crystal	symmetry	theory	remark	result
CuInSTe	I212121	PET-OMAD-S (machine-learned potential)	without LO-TO splitting	highest-frequency Γ mode without LO–TO splitting 280 cm⁻¹
Ca3Se2Te	P-3m1	r2SCAN	-	bulk modulus 47 GPa